Computed values

Calculations on Ba3Fe2PbSe9 (space group P-3m1) with HSE06 yield a density of states N(E) averaged over approximately E_F ± 0.4 eV of 0.263 states/eV per atom, a spin polarization around the Fermi energy of 6.85 % and a max. atomic spin moment m_s of 3.701 Bohr magnetons.

With LAK, we obtain for BaTaN3 (space group Cmcm) (remark: doubtful: it includes the strain energy of another functional's geometry) a formation energy per atom of -0.99 eV atom⁻¹.